{"formula": "L11 CoPt", "case": "no spin", "xc": "RPBE", "remark": "doubtful: it includes the strain energy of another functional's geometry", "energy relative to the ferromagnetic start [meV per Co atom]": 433.1}
{"formula": "shandite-type Co3Sn2S2", "case": "no spin", "xc": "vdW-DF-cx", "remark": "doubtful: the smearing may have much effect on the result", "energy relative to the ferromagnetic start [meV per Co atom]": 3.97}
{"formula": "dicobalt silicide", "sg": "Fm-3m, #225", "case": "no spin", "xc": "LDA", "remark": "doubtful: it includes the strain energy of another functional's geometry", "energy relative to the ferromagnetic start [meV per Co atom]": 0.81}
{"formula": "WCo2Al", "sg": "Fm-3m, #225", "case": "no spin", "xc": "LDA", "remark": "doubtful: it includes the strain energy of another functional's geometry", "energy relative to the ferromagnetic start [meV per Co atom]": 17.09}